[r2SCAN+U+rVV10] Na5FeCl8 (space group Cmmm): average net Bader charge per Na atom = 0.88 e, average net Bader charge per Fe atom = 1.70 e, average net Bader charge per Cl atom = -0.76 e